Calculated properties

| Compound | Symmetry | Case | Method | Remark | top zone-centre optical mode [1/cm] |
|---|---|---|---|---|---|
| SnNi₂Sb | R-3m | using the Au₂SnSb cell parameters | r2SCAN meta-GGA | without LO-TO splitting | 248 |
| Zn₃Cd₃S₂Te₄ | Cm | (001) plane strained biaxially by +1% | DFT (PBEsol) | without LO-TO splitting | 274 |
| PtHfSi | F-43m | at 5 GPa | r2SCAN meta-GGA | without LO-TO splitting | 276 |
| Ca₂SrF₆ | P-31m | - | PET-MAD-S 1.6+D3(BJ) (machine-learned potential) | without LO-TO splitting | 404 |
| Zn2SnGeP4 | I-4 | - | r2SCAN meta-GGA | without LO-TO splitting | 375 |
| WYO₄ | Cmmm | (001) plane strained biaxially by -3% | HSE06 hybrid DFT | without LO-TO splitting | 876 |
| Al₂Ga₂N₃As | P3m1 | at 10 GPa | HSE06 hybrid DFT | without LO-TO splitting | 755 |
| CaCoF6 | R-3m | on the lattice of BaCoF6 | PET-OMat-S (machine-learned potential) | without LO-TO splitting | 541 |